At the DFT-r2SCAN level, WNbZrN5 [No. 123] shows an atomic volume of 14 Å³/atom.
At the r2SCAN+U level, TiInO3 [No. 14] shows an atomic volume of 14 Å³/atom.
At the r2SCAN+U level, ScMo3O6 [Ia-3] shows an atomic volume of 12 Å³/atom.
According to DFT-r2SCAN, Al2BaSb2O7 [No. 155] has an atomic volume of 17 Å³/atom.